Calculations on an O atom (bonded to 3 Ga; 2.43 Å from the defect) at interstitial H (charge -1; as a hydroxyl; nearest metals In at 2.5 Å, Ga at 2.6 Å, Ga at 2.7 Å, In at 2.8 Å and Ga at 2.9 Å) in amorphous InGaZnO4 with r2SCAN (remark: such values missed their lab check; a learned potential made the glass; metals trap two of the electrons, and in HSE06 such forms are almost never as stable as charge +1) yield a quadrupole coupling C_Q of ¹⁷O of 4.89 MHz and a field-gradient asymmetry η of 0.25.